DFT results

Calculations on selenium at the phosphorus position in orthorhombic B2Mo5P (Fmmm, #69) (1/4 substitution) with LDA yield an electronic DOS in a window of about ±0.4 eV centered on the Fermi energy of 0.657 states/eV per atom. Calculations on the (010) surface of PtNi2Cu3 (Cm) (7.8 Å film) with BEEF-vdW (remark: doubtful: it includes the strain energy of another functional's geometry) yield a surface energy of 1.79 J/m2.